{"compound": "Na₄O(O₂)", "space_group": "Pmna, no. 53", "method": "DFT-PBE", "E_f [eV/atom]": -1.06}
{"compound": "manganese tin oxide (Mn₂SnO₆)", "space_group": "P4₂/mnm, no. 136", "method": "r2SCAN+U", "E_f [eV/atom]": -1.83}
{"compound": "lithium vanadium fluoride (LiV₂F₅)", "space_group": "I4₁/amd, no. 141", "method": "r2SCAN+U", "E_f [eV/atom]": -2.95}
{"compound": "Cs6PtSeI2", "space_group": "P4mm", "method": "r2SCAN+rVV10", "E_f [eV/atom]": -1.07}
{"compound": "Co3Fe4AlO12", "space_group": "R3c", "method": "r2SCAN+U", "E_f [eV/atom]": -1.68}
{"compound": "cesium bromide (CsBr₂)", "space_group": "I4/mmm, no. 139", "method": "r2SCAN+rVV10", "E_f [eV/atom]": -1.39}
{"compound": "barium molybdenum selenide (BaMo₃Se₃)", "space_group": "P6₃/m, no. 176", "method": "DFT-r2SCAN", "E_f [eV/atom]": -0.98}
{"compound": "Sb2S3", "space_group": "Cm", "method": "r2SCAN+rVV10", "E_f [eV/atom]": -0.28, "lab value": "Sb2S3 (amorphous): formation enthalpy = -0.305 eV/atom (298 K, orange form)"}
{"compound": "lutetium chromium fluoride (LuCrF₅)", "space_group": "C2/c, no. 15", "method": "r2SCAN+U+rVV10", "E_f [eV/atom]": -3.57}
{"compound": "Li-Ta-Ir-Al compound Li₅Ta₄Ir₉Al₂", "space_group": "R3m, no. 160", "method": "DFT-PBE", "E_f [eV/atom]": -0.60}
{"compound": "lanthanum uranium carbide (La₂UC₂)", "space_group": "P3̄m1, no. 164", "method": "r2SCAN+rVV10", "E_f [eV/atom]": -0.23}
{"compound": "Ti3Se2S2Cl4", "space_group": "P2", "method": "HSEsol", "E_f [eV/atom]": -1.52}